DFT results

rev-vdW-DF2 predicts that the reaction CH3CH2CH2CH2* → CH3CH2CHCH2* + H* on Ru(10-11) has a C–H distance in the transition state, breaking bond of 1.51 Å, an absolute value of the transition-state imaginary frequency, frozen slab of 864 cm^-1, a transition-state net Bader charge of the adsorbate of -0.27 e and a ZPVE correction to the forward barrier height of -0.10 eV.
rev-vdW-DF2 predicts that cyclo[C(CHCH2)CHCHCHCH]* + * → cyclo[C(CHCH)CHCHCHCH]* + H* over Ir(111) has a C–H distance in the transition state, breaking bond of 1.47 Å, an absolute value of the transition-state imaginary frequency, frozen slab of 790 cm^-1, a transition-state net Bader charge of the adsorbate of -0.27 e and a ZPVE correction to the forward barrier height of -0.14 eV.
rev-vdW-DF2 predicts that the reaction CH2CH(C)O* → CHCH(C)O* + H* on Rh(211) has a C–H distance in the transition state, breaking bond of 1.48 Å, an absolute value of the transition-state imaginary frequency, frozen slab of 805 cm^-1, a transition-state net Bader charge of the adsorbate of -0.84 e and a ZPVE correction to the forward barrier height of -0.20 eV.
rev-vdW-DF2 gives the reaction Mo(PhEt)2* + O* → Mo(cyclo[C(CHCH3)CHCHCHCHCH])(PhEt)* + OH* on Mo(110) precovered with 9.1 O per nm² (1.75 nm² cell, PhEt: ethylbenzene) a C–H distance in the transition state, breaking bond of 1.35 Å, a H–O distance in the transition state, forming bond of 1.27 Å, an absolute value of the transition-state imaginary frequency, frozen slab of 1261 cm^-1, a transition-state net Bader charge of the adsorbate of -1.08 e and a ZPVE correction to the forward barrier height of -0.25 eV.